1. the reaction CH3OH* → CH3O* + H* on Mo(110) precovered with 2.3 (EtCp) per nm², 1.75 nm² cell: rev-vdW-DF2 (remark: this method missed its lab check on clean surfaces' barriers) activation barrier from the adsorbed reactant 0.38 eV, reverse activation barrier from the separately adsorbed products 1.87 eV, energy of the transition state relative to the gas-phase reactant -0.10 eV
2. the reaction SiH2OC(CF3)(CHC(CF3)(O))* → hfac* + SiH2* on Rh(100), hfac: hexafluoroacetylacetonate: optB88-vdW//rev-vdW-DF2 (remark: the same calculation in rev-vdW-DF2 missed its lab check; the saddle is mainly another motion than the bond's breaking; a reactant or product has no intact minimum; further bonds break past the saddle) activation barrier from the adsorbed reactant 0.04 eV
3. HCHO* → HCO* + H* on Ru(0001) with 3.1 Me-amd per nm², 1.59 nm² cell, Me-amd: N,N'-dimethylacetamidinate: RPBE//rev-vdW-DF2 activation barrier from the adsorbed reactant 0.12 eV
4. reaction Ir(EtCp)(cod)* → Ir(cyclo[C(CHCH3)CHCHCHCH])(cod)* + H* on Ir(211) precovered with 5.5 H per nm², 1.82 nm² cell, cod: 1,5-cyclooctadiene: RPBE//rev-vdW-DF2 (remark: an adsorbate's ring lies on the surface, and has nearly left its metal; the reactant is unbound in this method, so this means little) activation barrier from the adsorbed reactant 0.81 eV